Computed values

r2SCAN on HSE06 geometries run on monoclinic zirconium(IV) oxide [P2_1/c], vacancy-titanium pair (Vac_{O}–Ti_{Zr}), charge +1, spin 1/2, on the O site with 3 Zr at a mean 2.09 Å, about C1 symmetry, nucleus: Zr with 7 O at 2.07 to 2.31 Å, 3.34 Å from the atom with the most spin (remark: hardly checked against measurements for such a metal; the isotropic part is numerically unsure by about 3 MHz; the isotropic part lacks core polarization; in a test radical the isotropic part was over 25% off the all-electron value) finished: isotropic ⁹¹Zr HFCC = -6.43 MHz